DFT (r2SCAN) predicts that Ag at the Zn position paired with N at the O position in wurtzite ZnO (space group P6_3mc) (charge state +2, C1 symmetry, close to Cs) has a N–O bond length at the defect of 1.266 Å and a net spin magnetic moment of 2 μB.